## amorphous HfO$_2$ with one added Rh atom, charge +1, mean over cells
r²SCAN+rVV10 on r²SCAN geometries results
remark: not checked against measurements; a learned potential made the glass; an electronic state is unsure; a lower path may be missing
barrier for 10 Å migration out of its deepest site: 3.32 eV

## amorphous ZrO$_2$ with one added Cu atom, charge +1, mean over cells
DD-PBE0 on r²SCAN geometries results
remark: not checked against measurements; a learned potential made the glass
barrier for 10 Å migration out of its deepest site: 2.19 eV

## amorphous InGaZnO$_4$ with one added Ba atom, charge +2, mean over cells
r2SCAN results
remark: not checked against measurements; a learned potential made the glass; a lower path may be missing
barrier for 10 Å migration out of its deepest site: 4.29 eV

## amorphous HfSiO$_4$ with one added Rh atom, charge 0, mean over cells
HSE06 on r²SCAN geometries results
remark: not checked against measurements; a learned potential made the glass; a lower path may be missing
barrier for 10 Å migration out of its deepest site: 1.31 eV

## interstitial lanthanum impurity in amorphous hydrogenated carbon (a-C:H, 36% H), charge 0, mean over cells
DD-PBE0 on r²SCAN geometries results
remark: not checked against measurements; the glass is a bond-switching model; a lower path may be missing; charge or spin leaves the guest in some cells
barrier for 10 Å migration out of its deepest site: 2.79 eV

## amorphous Si$_4$O$_5$N$_2$ with one added Na atom, charge 0, mean over cells
r2SCAN results
remark: not checked against measurements; a learned potential made the glass; charge or spin leaves the guest in some cells
barrier for 10 Å migration out of its deepest site: 1.39 eV

## amorphous CaMgSi$_2$O$_6$ with one added Co atom, charge 0, mean over cells
PBEsol on r²SCAN geometries results
remark: not checked against measurements; a learned potential made the glass; an electronic state is unsure
barrier for 10 Å migration out of its deepest site: 1.87 eV

## an extra Li atom in amorphous Al3O3N, charge +1, mean over cells
DD-PBE0 on r²SCAN geometries results
remark: not checked against measurements; a learned potential made the glass
barrier for 10 Å migration out of its deepest site: 2.03 eV

## amorphous SiO$_2$ with one added Ag atom, charge 0, mean over cells
PBEsol on r²SCAN geometries results
remark: not checked against measurements; a learned potential made the glass
barrier for 10 Å migration out of its deepest site: 0.52 eV

## isolated Cu atom dissolved in low-density a-SiO$_2$, charge +1, mean over cells
r2SCAN results
remark: not checked against measurements; the glass is a bond-switching model
barrier for 10 Å migration out of its deepest site: 0.84 eV

## amorphous SiO$_2$ with one added Cd atom, charge 0, mean over cells
DD-PBE0 on r²SCAN geometries results
remark: not checked against measurements; a learned potential made the glass
barrier for 10 Å migration out of its deepest site: 1.58 eV

## excess Ru atom dissolved in porous OSG (SiCOH) at two methyl groups per three Si, charge 0, mean over cells
PBEsol on r²SCAN geometries results
remark: not checked against measurements; the glass is a bond-switching model; charge or spin leaves the guest in some cells; an electronic state is unsure; a lower path may be missing; a saddle is unconfirmed
barrier for 10 Å migration out of its deepest site: 3.99 eV

## amorphous Al$_3$O$_3$N with one added Zn atom, charge +2, mean over cells
PBEsol on r²SCAN geometries results
remark: not checked against measurements; a learned potential made the glass; a lower path may be missing
barrier for 10 Å migration out of its deepest site: 2.60 eV

## extra Mg atom in organosilicate glass (SiCOH) with CH$_2$ as a quarter of its bridges, charge 0, mean over cells
PBEsol on r²SCAN geometries results
remark: not checked against measurements; the glass is a bond-switching model; charge or spin leaves the guest in some cells; a lower path may be missing
barrier for 10 Å migration out of its deepest site: 2.23 eV

## interstitial Tl impurity in hydrogenated silicon nitride dielectric (amorphous SiN:H, [H] = 20 at.%), charge +1, mean over cells
r2SCAN results
remark: not checked against measurements; the glass is a bond-switching model; the guest binds to a flaw of the glass in some cells
barrier for 10 Å migration out of its deepest site: 2.70 eV

## an extra Ag atom in amorphous As2Se3, charge +1, mean over cells
PBEsol on r²SCAN geometries results
remark: the same calculation in r2SCAN missed its lab check; a learned potential made the glass; the guest binds to a flaw of the glass in some cells
barrier for 10 Å migration out of its deepest site: 0.57 eV